Computed values

Task: estimate the PBE+D3(BJ) result for a two-dimensional crystal of 4H-SnS₂ [P6₃mc, no. 186] (2L).
Answer: EA 5.3 eV
In experiments on SnS2 (P-3m1), the electron affinity is 4.16 eV (single crystal, 300 K, slight surface contamination, possible band bending, XPS and IPES).

Q: What does PBE give for the rhombohedral In₂GaAl₂Sb₅(112̄0) surface [R3m, no. 160] (6.8 Å thick layer)?
A: The EA is 4.5 eV.

Q: What does r2SCAN give for the (100) surface of TiVO4 [P-421m] (9.1 Å film)?
A: The EA is 5.4 eV.

Task: estimate the rSCAN result for a sheet of LiCuBr2 [P-4m2] (1 layer).
Answer: EA 2.9 eV

Q: What does PBEsol+D3 give for a two-dimensional crystal of trigonal ordered AlSe₀.₅S₀.₅ [P3̄m1, no. 164] (2L)?
A: The EA is 4.3 eV.

Q: What does PBEsol give for the rhombohedral InScO₃(112̄0) surface [R3c, no. 161] (10.8 Å thick layer)?
A: The EA is 4.5 eV.

Q: What does SCAN give for a sheet of GeBiSbTe4 [R3m] (1 layer) (remark: doubtful)?
A: The EA is 4.4 eV.

Q: What does PBE give for the (001) surface of AgTcO4 [I41/a] (11.1 Å film)?
A: The EA is 5.8 eV.

Q: What does r²SCAN+rVV10 give for the (100) surface of SnSiO4 [P-421m] (8.9 Å film)?
A: The EA is 5.3 eV.

Task: estimate the PBEsol result for the zinc-blende BeS(110) surface (20.7 Å thick layer).
Answer: EA 3.7 eV

Task: estimate the LDA result for the monoclinic Al₂InGa₃Sb₆(010) surface [Cm, no. 8] (19.7 Å thick layer).
Answer: EA 4.4 eV

Task: estimate the PBE+D3(BJ) result for a sheet of AgP2BiSe6 [R-3] (3 layers) (remark: doubtful).
Answer: EA 4.3 eV

Q: What does PBE+D3 give for the (010) surface of Mg4CdO5 [Immm] (8.8 Å film)?
A: The EA is 2.7 eV.

Task: estimate the LDA result for the trigonal InGa₂SbAs₂(112̄0) surface [P3m1, no. 156] (8.6 Å thick layer).
Answer: EA 4.1 eV

Task: estimate the PBE result for a two-dimensional crystal of Pt₂SeSTe₂ (remark: doubtful).
Answer: EA 4.9 eV

Q: What does PBE give for the (10-10) surface of wurtzite AlP [P63mc] (6.7 Å film)?
A: The EA is 4.0 eV.